Simulation summary

[GW (G0W0@HSE06)] zinc-blende CdSe in F-43m, +1.6% biaxial strain in the (110) plane: calculated min. direct gap = 1.698 eV [experiment: unstrained CdSe (zincblende, F-43m): band gap 1.7 eV (300 K)]